First-principles data

| Crystal | Method | Work of separation [J m-2] | Shortest nearest-neighbour distance across the interface [Å] | Interfacial dipole [eV] |
|---|---|---|---|---|
| orthorhombic CaBr2(010)/cubic SnTe(100) | r2SCAN+rVV10 | 0.29 | 2.98 | 0.97 |